Calculated properties

Formula & Symmetry & System & Theory & Remark & Result & measured \\
\hline
CoPtPdNi5 & P4/mmm & - & DFT (PBEsol) & - & average volume per atom 11.6 Å³ per atom & - \\
monoclinic C$_2$H$_8$ZnN$_2$O$_4$Te$_2$ & P2$_1$/c & under 8 GPa pressure & B3PW91 & - & calculated energy band gap 3.31 eV & - \\
trigonal Mg$_2$BeCd$_3$Se$_6$ & P3m1 & - & DFT (PBEsol) & - & electron band mass 0.12 m_e & - \\
tetragonal Hf$_4$CrC$_2$N$_3$ & I4mm & - & AM05 & not the ground state & magnetic moment 0.20 Bohr magnetons per atom & - \\
tetragonal LiAgCrO$_4$ & I$\bar{4}$ & in the LiAgMoO$_4$ lattice & DFT (PBEsol) & - & elastic stiffness c33 54.17 GPa; elastic stiffness c44 18.35 GPa; Hill-averaged Poisson ratio 0.300; longitudinal sound speed in the polycrystalline material 3.680 km s⁻¹; polycrystalline transverse sound velocity 1.966 km s⁻¹; Debye temperature (elastic) 262.9 K & - \\
dry ice (CO$_2$) & - & -1.5% uniaxial strain parallel to [110] & DFT (LDA) & - & electron band mass 1.61 m_e & - \\
Co8Fe4AlSi3 & Pm-3m & -3% biaxial strain in the (001) plane & PET-OMat-S (machine-learned potential) & - & average volume per atom 11.0 Å³ per atom & - \\
orthorhombic Nb$_2$O$_5$ & Pnma & - & DFT (r2SCAN) & - & calculated energy band gap 3.39 eV & Nb2O5 (phase not stated): band gap = 3.4 eV (approximate) \\
tetragonal Fe$_5$Pt$_4$Ni & P4/mmm & - & DFT (PBEsol) & - & magnetic moment 1.61 Bohr magnetons per atom & - \\
orthorhombic PbBi$_2$S$_4$ & Cmcm & - & PET-MAD-S 1.6 (machine-learned potential) & without LO-TO splitting & ω$_{max}$(Γ) 260 cm⁻¹ & - \\
orthorhombic BaCaCd$_2$Bi$_4$ & Imma & - & DFT (PBEsol) & doubtful & DOS within ~0.4 eV of E$_F$ 0.347 states/eV per atom & - \\
Ce4CuPt3In2 & Amm2 & - & hybrid DFT (HSE06) & - & average volume per atom 22.3 Å³ per atom & - \\